DFT results

* La3Bi2Te in Immm: r2SCAN+rVV10 D_calc 7.49 g cm⁻³, energy above the lowest-energy combination of other phases -1 meV atom⁻¹, cohesive energy (E_coh) 4.87 eV atom⁻¹, electronic DOS g(EF) 0.37 per eV per atom
* Fe₂MoAl intermetallic in Fm3̄m, No. 225: r²SCAN D_calc 7.51 g cm⁻³, energy above the lowest-energy combination of other phases 99 meV atom⁻¹, cohesive energy (E_coh) 4.75 eV atom⁻¹, electronic DOS g(EF) 0.54 per eV per atom
* Ag₂GaBSe₄ in P1, No. 1, spin-restricted: r2SCAN+rVV10 D_calc 5.92 g cm⁻³, cohesive energy (E_coh) 3.63 eV atom⁻¹
* Sc₇Ni₃ intermetallic in P6₃mc, No. 186: r²SCAN D_calc 4.09 g cm⁻³, energy above the lowest-energy combination of other phases 44 meV atom⁻¹, cohesive energy (E_coh) 4.46 eV atom⁻¹, electronic DOS g(EF) 1.30 per eV per atom
* yttrium aluminum boride (Y₈AlB₃₂) in Imm2, No. 44, spin-restricted: r²SCAN D_calc 4.24 g cm⁻³, cohesive energy (E_coh) 6.26 eV atom⁻¹, electronic DOS g(EF) 0.127 per eV per atom
* niobium telluride (NbTe₃) in Cmcm, No. 63: rev-vdW-DF2 D_calc 7.47 g cm⁻³, energy above the lowest-energy combination of other phases 2 meV atom⁻¹, electronic DOS g(EF) 0.48 per eV per atom
* Ru₅Rh intermetallic in Cm, No. 8: r²SCAN D_calc 12.45 g cm⁻³, energy above the lowest-energy combination of other phases 7 meV atom⁻¹, cohesive energy (E_coh) 6.15 eV atom⁻¹, electronic DOS g(EF) 0.82 per eV per atom
* aluminum hafnium nitride (AlHf₂₃N₁₂) in Pmm2, No. 25: GGA-PBEsol D_calc 13.25 g cm⁻³, energy above the lowest-energy combination of other phases 83 meV atom⁻¹, electronic DOS g(EF) 0.44 per eV per atom
* PaHfTc₂ intermetallic in Fm3̄m, No. 225: r²SCAN D_calc 13.43 g cm⁻³, energy above the lowest-energy combination of other phases 78 meV atom⁻¹, cohesive energy (E_coh) 6.70 eV atom⁻¹, electronic DOS g(EF) 0.63 per eV per atom
* lithium gallium diselenide in I4̄2d, No. 122: r2SCAN+rVV10 D_calc 4.24 g cm⁻³, energy above the lowest-energy combination of other phases -75 meV atom⁻¹, cohesive energy (E_coh) 3.56 eV atom⁻¹; vs experiment: LiGaSe2 (Pna21): density = 4.24 g/cm³ (single crystal, calculated from X-ray cell)
* alpha-dineodymium trisulfide: r²SCAN D_calc 5.35 g cm⁻³, energy above the lowest-energy combination of other phases -54 meV atom⁻¹; vs experiment: density = 5.5 g/cm³ (orthorhombic)
* niobium dioxide fluoride in Cc, No. 9: r2SCAN+rVV10 D_calc 4.34 g cm⁻³, energy above the lowest-energy combination of other phases 31 meV atom⁻¹, cohesive energy (E_coh) 6.39 eV atom⁻¹; vs experiment: NbO2F (Pm-3m): density = 4 g/cm³
* elemental iron in Fm3̄m, No. 225, spin-restricted: r²SCAN D_calc 9.35 g cm⁻³, cohesive energy (E_coh) 3.92 eV atom⁻¹, electronic DOS g(EF) 1.566 per eV per atom; vs experiment: Fe (Im-3m): cohesive energy = 4.28 eV per atom (0 K); Fe (bcc, Im-3m): density = 7.874 g/cm³ (293 K)
* thulium tantalum vanadium carbide (Tm₇Ta₈VC₁₆) in P1̄, No. 2, spin-restricted: r²SCAN D_calc 12.02 g cm⁻³, electronic DOS g(EF) 0.199 per eV per atom
* Y₂Ni₁₅Cu₂ intermetallic in R3̄m, No. 166: r²SCAN D_calc 8.40 g cm⁻³, energy above the lowest-energy combination of other phases 17 meV atom⁻¹, cohesive energy (E_coh) 4.68 eV atom⁻¹, electronic DOS g(EF) 1.05 per eV per atom
* manganese iridium oxide (MnIrO₄) in I4₁md, No. 109: r2SCAN+rVV10 D_calc 8.73 g cm⁻³, energy above the lowest-energy combination of other phases 20 meV atom⁻¹, cohesive energy (E_coh) 5.26 eV atom⁻¹
* CaNi₂Al intermetallic in Pmma, No. 51: r²SCAN D_calc 4.55 g cm⁻³, energy above the lowest-energy combination of other phases 107 meV atom⁻¹, cohesive energy (E_coh) 4.04 eV atom⁻¹, electronic DOS g(EF) 0.67 per eV per atom
* Sc₅Al intermetallic in Cmcm, No. 63: r²SCAN D_calc 3.04 g cm⁻³, energy above the lowest-energy combination of other phases 35 meV atom⁻¹, cohesive energy (E_coh) 4.12 eV atom⁻¹, electronic DOS g(EF) 1.00 per eV per atom
* Ba₂PtZn intermetallic in P6₃/mmc, No. 194: vdW-DF-cx D_calc 6.31 g cm⁻³, energy above the lowest-energy combination of other phases -21 meV atom⁻¹, electronic DOS g(EF) 0.61 per eV per atom
* Cr5N6 in P63/mcm: r²SCAN D_calc 5.96 g cm⁻³, energy above the lowest-energy combination of other phases 211 meV atom⁻¹, cohesive energy (E_coh) 4.77 eV atom⁻¹
* Y2ZnSi3 in Fddd: r²SCAN D_calc 4.78 g cm⁻³, energy above the lowest-energy combination of other phases 21 meV atom⁻¹, cohesive energy (E_coh) 4.65 eV atom⁻¹, electronic DOS g(EF) 0.21 per eV per atom
* Au₉Si₂O₈(NO₃) in P1, No. 1: r²SCAN D_calc 9.63 g cm⁻³, energy above the lowest-energy combination of other phases 242 meV atom⁻¹, cohesive energy (E_coh) 3.93 eV atom⁻¹
* Rb₂SnO₂S in Cmcm, No. 63: r2SCAN+rVV10 D_calc 4.45 g cm⁻³, energy above the lowest-energy combination of other phases -28 meV atom⁻¹, cohesive energy (E_coh) 3.95 eV atom⁻¹
* rubidium hafnium selenide (Rb₂HfSe₃) in Cmcm, No. 63: r2SCAN+rVV10 D_calc 4.84 g cm⁻³, energy above the lowest-energy combination of other phases -55 meV atom⁻¹, cohesive energy (E_coh) 4.31 eV atom⁻¹
* MnIn₂₄Si₁₁S₃₆ in P1, No. 1: r2SCAN+rVV10 D_calc 3.95 g cm⁻³, energy above the lowest-energy combination of other phases 100 meV atom⁻¹, cohesive energy (E_coh) 3.78 eV atom⁻¹
* Bi4O4Se3 in P4/mmm: r2SCAN+rVV10 D_calc 8.83 g cm⁻³, energy above the lowest-energy combination of other phases 30 meV atom⁻¹, cohesive energy (E_coh) 3.68 eV atom⁻¹
* lithium metahafnate in C2/c, No. 15: r²SCAN D_calc 6.70 g cm⁻³, energy above the lowest-energy combination of other phases -23 meV atom⁻¹, cohesive energy (E_coh) 6.01 eV atom⁻¹; vs experiment: Li2HfO3 (Cc): density = 6.54 g/cm³ (directly measured, not X-ray density)
* lanthanum bismuth oxide (La₂BiO₅) in P2₁/c, No. 14: r²SCAN D_calc 7.31 g cm⁻³, energy above the lowest-energy combination of other phases 82 meV atom⁻¹, cohesive energy (E_coh) 5.77 eV atom⁻¹, electronic DOS g(EF) 0.06 per eV per atom
* calcium niobium boride (CaNbB₄) in P6/mmm, No. 191: r²SCAN D_calc 4.67 g cm⁻³, energy above the lowest-energy combination of other phases -1 meV atom⁻¹, cohesive energy (E_coh) 6.12 eV atom⁻¹, electronic DOS g(EF) 0.35 per eV per atom
* Pb₃Bi₂Te₂Se₄ in R3̄m, No. 166: r2SCAN+rVV10 D_calc 7.89 g cm⁻³, energy above the lowest-energy combination of other phases 0 meV atom⁻¹, cohesive energy (E_coh) 3.27 eV atom⁻¹
* Rh₁₆W₇O₄₄(ClO₄) in Fmmm, No. 69: r²SCAN D_calc 7.95 g cm⁻³, energy above the lowest-energy combination of other phases 114 meV atom⁻¹, cohesive energy (E_coh) 5.23 eV atom⁻¹
* TaWRe2 in Fm-3m: r²SCAN D_calc 19.45 g cm⁻³, energy above the lowest-energy combination of other phases 46 meV atom⁻¹, cohesive energy (E_coh) 7.97 eV atom⁻¹, electronic DOS g(EF) 0.52 per eV per atom